{"compound": "AgSbSBr2", "space_group": "#63", "method": "r²SCAN+rVV10", "CBM effective mass [mₑ]": 0.33}
{"compound": "TlSc2I6", "space_group": "#12", "method": "r²SCAN+rVV10", "CBM effective mass [mₑ]": 1.20}
{"compound": "SrPd(PO4)2", "space_group": "#147", "method": "r2SCAN", "CBM effective mass [mₑ]": 19.00}
{"compound": "CsS3", "space_group": "#2", "method": "r²SCAN+rVV10", "CBM effective mass [mₑ]": 1.80}
{"compound": "AcAlTeO6", "space_group": "#163", "method": "r2SCAN", "CBM effective mass [mₑ]": 0.54}
{"compound": "CsK(SH)2", "space_group": "Pm", "method": "r²SCAN+rVV10", "CBM effective mass [mₑ]": 0.46}
{"compound": "ZnC2H6", "space_group": "P21/c", "method": "r²SCAN+rVV10", "CBM effective mass [mₑ]": 0.97}
{"compound": "C24H38Br2NiO2P2", "space_group": "P-1", "method": "r²SCAN+rVV10", "CBM effective mass [mₑ]": 12.00}
{"compound": "FrPt2S3", "space_group": "#166", "method": "r²SCAN+rVV10", "CBM effective mass [mₑ]": 0.55}
{"compound": "Y2Ti2O5S2", "space_group": "#139", "method": "r2SCAN", "CBM effective mass [mₑ]": 0.92}
{"compound": "Y2NiMnO6", "space_group": "#12", "method": "r²SCAN+U", "CBM effective mass [mₑ]": 2.00}
{"compound": "SrV3O8", "space_group": "C2/m", "method": "r²SCAN+U", "CBM effective mass [mₑ]": 1.90}
{"compound": "AgBiTe2", "space_group": "#166", "method": "HSE06+SOC", "CBM effective mass [mₑ]": 0.18}
{"compound": "FrF3", "space_group": "#19", "method": "r2SCAN", "CBM effective mass [mₑ]": 22.00}
{"compound": "CsScGeBr6", "space_group": "#149", "method": "r²SCAN+rVV10", "CBM effective mass [mₑ]": 42.00}
{"compound": "C18H13BF2N2O3", "space_group": "P-1", "method": "r²SCAN+rVV10", "CBM effective mass [mₑ]": 19.00}
{"compound": "K3CuP2S7", "space_group": "#14", "method": "r²SCAN+rVV10", "CBM effective mass [mₑ]": 1.90}
{"compound": "C6H6", "space_group": "Pbca", "method": "r²SCAN+rVV10", "CBM effective mass [mₑ]": 2.10}
{"compound": "CaSn2F6", "space_group": "#15", "method": "r2SCAN", "CBM effective mass [mₑ]": 2.50}
{"compound": "LiSc(IO3)4", "space_group": "#2", "method": "r²SCAN+rVV10", "CBM effective mass [mₑ]": 1.20}
{"compound": "U2H2Br3Cl", "space_group": "P3m1", "method": "r²SCAN+rVV10", "CBM effective mass [mₑ]": 4.70}
{"compound": "Ga3SiCN3", "space_group": "#6", "method": "r2SCAN", "CBM effective mass [mₑ]": 0.26}
{"compound": "RbK2IrO2", "space_group": "#58", "method": "r2SCAN", "CBM effective mass [mₑ]": 24.00}
{"compound": "Rb2RhTe3O12", "space_group": "#166", "method": "r2SCAN", "CBM effective mass [mₑ]": 9.30}